Computed values

[DFT-r2SCAN] InP (F-43m), substitutional Si on the In site at the P-core undissociated 60° dislocation, Burgers vector 1/2⟨110⟩, line along ⟨110⟩, glide plane (111), core structure: glide set, with a 5/7 ring and a single period, one defect per 16.7 Å of line: dNN(Si), bulk, q = +1 = 2.31 Å, q_Löwdin(Si), bulk, defect charge +1 = 0.48 e
[DFT-r2SCAN] GaAs (F-43m), Si substituting for Ga at the As-core vacancy-type Frank partial dislocation, b = 1/3⟨111⟩, ξ = ⟨110⟩, SF plane (111), best core geometry from the search, supercell length 16.0 Å per defect along the line: nearest-neighbor distance of Si at the dislocation core, charge state +1 = 2.35 Å, Löwdin charge on Si at the dislocation core in charge state +1 = 0.36 e, distance r from the core center, most stable site, charge state +1 = 3.6 Å, percentage excess in Voronoi volume, in the pristine core, at its preferred site in charge state +1 = -5.8 %